Simulation summary

GAM predicts that Pb2YFe3O8 (space group #123) has a net moment of 1.02 μB per atom. HSE gives TaMnSe5 (space group #11) (remark: not the ground state) a net moment of 0.56 μB per atom. r²SCAN predicts that CrAu2Ni (space group #119) (at the lattice parameters of CrPt2Ni) has a net moment of 0.00 μB per atom. GGA-PBEsol predicts that Ba2RuFeO6 (space group #225) (+1.5% uniaxial strain parallel to [111]) has a net moment of 0.67 μB per atom. HSE predicts that ZrFeSb (space group P63mc) has a net moment of 0.63 μB per atom. BEEF-vdW gives TaMnAu6 (space group C2/m) a net moment of 0.54 μB per atom. r²SCAN predicts that CoPt2Ni5 (space group I4/mmm) (-1.5% uniaxial strain along [001]) has a net moment of 0.76 μB per atom. r²SCAN+rVV10 gives ScCr2B6 (space group #191) a net moment of 0.41 μB per atom. DFT-LDA gives Co5Pd (space group #123) a net moment of 1.40 μB per atom. MS-PBEl predicts that Nb4Ti4Ru4Al3Ga (space group P-43m) has a net moment of 0.50 μB per atom. N12 predicts that Mo3Co3Cu (space group #160) (at a pressure of 4 GPa) has a net moment of 0.25 μB per atom. GGA-PBEsol gives Ca2RuSbO6 (space group #12) a net moment of 0.10 μB per atom. BEEF-vdW predicts that HfCoPdIn (space group #216) (remark: doubtful) has a net moment of 0.18 μB per atom. rev-vdW-DF2+SOC gives FePdSe4 (space group #12) (up-up-down spin configuration) a net moment of 0.06 μB per atom. AM05 predicts that Ba3FeNb2O9 (space group #164) has a net moment of 0.27 μB per atom. GGA-PBEsol predicts that Fe4Pt5Ni (space group P4/mmm) has a net moment of 1.36 μB per atom.